| crystal | case | theory | remark | result |
|---|---|---|---|---|
| bare ruthenium(0001) | reaction Hf(NMe2)4 → C8H23HfN4* + H* (by C-H scission; Hf(NMe2)4 = tetrakis(dimethylamido)hafnium) at a full inhibitor layer of acetic acid (bound by AcOH → C2H3O2* + ½ H2; 7.6 per nm²), 1.57 nm² periodic slab, gas held at 10 Pa | transition-state theory on r²SCAN+rVV10 | not checked against measurements; a higher saddle may lie on the way; a product has no bond to the surface, and might desorb; the inhibitors move aside, over an unknown barrier; with estimated vibrations | log10(k_−1/s⁻¹) for the reverse step at 250 °C 1.6 |
| AlMe3 adsorbed on the bare (110) surface of GaP | not dissociated, surface concentration 0.80E14 cm-2 | HSE06-D3//r²SCAN+rVV10 | the same calculation in r2SCAN+rVV10 missed its lab check | ΔE_ads relative to ½ Al2(CH3)6(g) -1.07 eV |
| one N atom replacing one O atom in amorphous In-Zn oxide (In:Zn atomic ratio 2:1) | O site originally coordinated by four In atoms at 2.10, 2.18, 2.26 and 2.26 Å | HSE | a learned potential made the glass; not checked against measurements, and a related check on crystals missed; one site in one model | energy of the oxygen vacancy filling reaction with half a molecule of N2 (defect charge 0 unfilled and -1 filled, Fermi level at the conduction band minimum, negative if favoured) 1.24 eV; energy of the oxygen vacancy filling reaction with half a molecule of N2 (defect charge +2 unfilled and -1 filled, Fermi level at the conduction band minimum, negative if favoured) 2.01 eV |
| amorphous InGaZnO4 of low density (5.24 g/cm³) | O atom (bonded to 1 In and 2 Ga; 3.35 Å from the defect) at interstitial H (charge -1; as a hydroxyl; nearest metals Ga at 2.5 Å, Ga at 2.7 Å, In at 2.7 Å, Ga at 3.3 Å and Zn at 3.3 Å) | r²SCAN | such values missed their lab check; a learned potential made the glass; metals trap two of the electrons, and in HSE06 such forms are almost never as stable as charge +1; includes a lasting rearrangement of the glass | NQCC C_Q for ¹⁷O 4.79 MHz; quadrupolar asymmetry 0.22 |
| Ge(111), with one Cl on each top Ge atom | recoil ejection of Cl from the surface, kick along the outward normal to the Cl atom, which has 1 Cl-Ge bond to the surface and is outermost, 1.25 nm² cell at 0 K | RPBE on r²SCAN geometries | the same calculation in r2SCAN missed its lab check on differences between elements' cohesive energies | vertical dissociation energy for removing a neutral chlorine atom at fixed geometry 3.17 eV |
| 4H-polytype SiC(0001) covered by H | neutral Ge atom on Si's site, slab model with a 0.98 nm² lateral cell | ωB97M-V//r²SCAN+rVV10 | r2SCAN+rVV10 missed its lab check | segregation energy from the fifth atomic layer to the top atomic layer (negative if favourable) -0.22 eV; segregation energy from the fifth to the third atomic layer (negative if favorable) 0.02 eV |
| bare NiAl(110) | C atom (bonded to 3 H and C) of intact adsorbed acetic acid, coverage 1.08 per nm² | PBEsol ΔSCF on r²SCAN+rVV10 geometries | not checked against measurements; at best metastable, as a reacted form is lower; the hole is probably overscreened in this small cell; a charge-transfer final state, so the main line may lie higher | C 1s CLS (reference: C bonded to 3 H and C in AcOH gas, adsorbate-free surface WF added) -0.44 eV |
| baddeleyite (zirconia) | Ag incorporated on the Zr sublattice | G0W0 from r²SCAN + r²SCAN relaxation energies | less sure for a partly filled d or f shell; the host's gap may be too narrow; not converged with the cell's size; not checked against measurements | transition level ε(-/2-) measured from the VBM 2.10 eV; transition level ε(2-/3-) measured from the VBM 2.87 eV |
| (110) face of CsCl-type RuAl with an isolated Ti adatom in each surface cell | slab cell with in-plane area A = 101 Å^2 | PBEsol + Boltzmann transport | the same calculation in r2SCAN missed its lab check on pure metals | non-specularity 1 − p of electron scattering (0 if specular) 0.622; resistivity size-effect coefficient per surface, Δρ × t, thick-film limit, average over current directions 6.76 μΩ cm nm; Δρ·d per surface, thick-film limit, I ∥ [001] 2.56 μΩ cm nm; Δρ·d per surface, thick-film limit, I ∥ [1-10] 10.97 μΩ cm nm; diffuse scattering cross section per defect 20.3 Å²; Δ(ρd) at 1 defect/nm², relative to the clean surface 2.21 μΩ cm nm |
| vacancy-compensated antipolar Pbca-Hf0.5Zr0.5O2 (3.12 cation% Y, 3.12 cation% Sc, 1.56% of O sites vacant) | zero pressure, one Hf15Zr15YScO63 SQS | r²SCAN+rVV10 | - | effective coordination number (ECN) of Y 6.8; average bond distance of Y to its bonded neighbors 2.262 angstrom; effective coordination number (ECN) of Hf 6.8; average bond distance of Hf to its bonded neighbors 2.133 angstrom; effective coordination number (ECN) of Zr 6.7; average bond distance of Zr to its bonded neighbors 2.146 angstrom |
| a shorted capacitor of wurtzite Zn0.67Mg0.33O (0001) between Ir(111) electrodes | 8 cation planes thick, ordered alloy with zigzag chains of the rarer cation, fcc Ir strained to fit the film, abrupt single-domain model, planes counted from the interface that the polarization points away from | r²SCAN+rVV10 | not checked against measurements | out-of-plane polar shift between the cation and anion sublattices at cation layer 7 0.63 angstrom; out-of-plane polar shift between the cation and anion sublattices at cation layer 8 0.70 angstrom |
| CHCCHC on the Ni/Si-terminated NiSi(010) surface (b < a < c setting) | - | optB88-vdW//rev-vdW-DF2 | the same calculation in rev-vdW-DF2 missed its lab check; the surface itself rearranges | formation energy relative to CH4(g) and H2(g) 5.34 eV |